According to HSE06-D3(BJ)//r2SCAN+rVV10, the reaction Si2H6(g) → SiH3* + SiH3* (dissociative adsorption; the two halves go to facing atoms of two dimer rows) at whichever two nearby dimer atoms give the lowest path (bare Ge and bare Ge) on clean Ge(001)-2x1 with its in-plane lattice constant changed by +1.5% (slab model with a 2.64 nm² lateral cell) (remark: r2SCAN+rVV10 missed its lab check on barriers; a lower path may exist) has a surface reaction barrier from the adsorbed reactant, E_act of 1.05 eV, a ΔE‡ measured from the infinitely separated reactants of 0.30 eV and an Ea,overall (largest energy increase from any state to a later one) of 1.05 eV.

According to r2SCAN+rVV10//rev-vdW-DF2, the reaction Ru(tmm)(CO)2* → Ru(tmm)(CO)* + CO* on Al-terminated RuAl(100) (tmm: trimethylenemethane) (remark: this method puts whole depositions too far uphill; a bond is so stretched that an adsorbate may be little more than its pieces) has a reaction energy E_rxn, non-interacting separate adsorbates of 1.00 eV.